cubic SrSiO3 (space group Pm-3m, #221), -2.4% [110] uniaxial strain, lateral dimensions fixed / LDA / ΔE vs. the undeformed cell: 9.185 meV per atom / uniaxial stress (tension positive): -13.14 GPa
monoclinic Mg3Nb2O8 (space group C2/m, #12), uniaxial strain ε = -3% along [001] / LDA / ΔE vs. the undeformed cell: 4.620 meV per atom / uniaxial stress (tension positive): -3.798 GPa
tetragonal ordered BeSe0.5Te0.5 (space group I-42d, #122), (100)-plane biaxial strain: +0.75% / GFN1-xTB (tight binding) / ΔE vs. the undeformed cell: 1.036 meV per atom / average of the two in-plane principal stresses (tension taken as positive): 1.135 GPa
In2GeTe (space group I-42d), +1.6% biaxial strain in the (001) plane, other dimensions held / PBEsol / ΔE vs. the undeformed cell: 4.563 meV per atom / average of the two in-plane principal stresses (tension taken as positive): 1.361 GPa
2H-MoTe2 (space group P63/mmc), +2% biaxial strain in the (0001) plane, other dimensions held / rev-vdW-DF2 / ΔE vs. the undeformed cell: 8.574 meV per atom / average of the two in-plane principal stresses (tension taken as positive): 2.890 GPa
monoclinic K2ScSbTe3S (space group Pm, #6), +2.4% [001] uniaxial strain, lateral dimensions fixed / PBEsol / ΔE vs. the undeformed cell: 2.740 meV per atom / uniaxial stress (tension positive): 1.153 GPa
low-pressure Mg3BN3, uniaxial strain ε = -1.5% along [1-100] / PET-OMat-S (machine-learned potential) / ΔE vs. the undeformed cell: 0.920 meV per atom / uniaxial stress (tension positive): -1.496 GPa
Ga2NP (space group R3m), -1.5% biaxial strain in the (0001) plane / HISS / ΔE vs. the undeformed cell: 5.126 meV per atom / average of the two in-plane principal stresses (tension taken as positive): -4.045 GPa
Sn3GeSi6 (space group R3m), +2.25% shear strain between [0001] and [11-20] / r²SCAN+D3(BJ)-ATM / ΔE vs. the undeformed cell: 1.677 meV per atom / σ_shear: 0.981 GPa
orthorhombic HfZr2Co3Zn3In3 (space group Imm2, #44), (001)-plane biaxial strain: +1.5% / HSE06 / ΔE vs. the undeformed cell: 2.187 meV per atom / average of the two in-plane principal stresses (tension taken as positive): 1.456 GPa
CuAgB2S2Se2 (space group C2), +1.6% biaxial strain in the (010) plane / r2SCAN / ΔE vs. the undeformed cell: 2.780 meV per atom / average of the two in-plane principal stresses (tension taken as positive): 1.654 GPa
Y6C3Se2S (space group C2/m), +1.5% biaxial strain in the (001) plane / PET-MAD-S 1.6 (machine-learned potential) / ΔE vs. the undeformed cell: 5.388 meV per atom / average of the two in-plane principal stresses (tension taken as positive): 2.876 GPa